Simulation summary

bare Cu(111) versus 4H-SiC(0001), with one H on each top Si atom, initial uptake of HfCl4 with no inhibitor, precursor at 10 Pa by transition-state theory on r2SCAN+rVV10 (no better than guessing on published processes) (remark: this method missed its lab check on sticking probabilities; first steps on ideal surfaces, not a film's selectivity; the limits are for a further step that takes 1 s or no time; this approach missed its lab check on selectivity) -> lower limit of log10 of the uptake rate on Cu(111) over that on H-terminated SiC (150 °C) 17.6, lower limit of log10 of the uptake rate on Cu(111) over that on H-terminated SiC (250 °C) 12.0, lower limit of log10 of the uptake rate on Cu(111) over that on H-terminated SiC (350 °C) 8.2, upper limit of log10 of the uptake rate on Cu(111) over that on H-terminated SiC (150 °C) 35.2, upper limit of log10 of the uptake rate on Cu(111) over that on H-terminated SiC (250 °C) 29.3, upper limit of log10 of the uptake rate on Cu(111) over that on H-terminated SiC (350 °C) 25.3